[DD-r²SCAN] 3C-SiC, nearest-neighbor O_{C}–V_{Si} pair, in its lowest form at each charge (remark: the spin is unsure; not checked against measurements): relaxation volume of the defect with charge 0 = -1.2 Å^3, formation energy sensitivity to equibiaxial tensile strain in the (001) plane for the defect with charge 0, ∂E_form/∂ε = 24 meV/%, strain derivative of the defect formation energy for uniaxial stress along [110] (tensile strain positive), charge state 0, minimum over defect orientations = -21 meV/%, dE_f/dε for uniaxial stress ∥ [110] (ε > 0 in tension, q = 0, max. over orientations) = 47 meV/%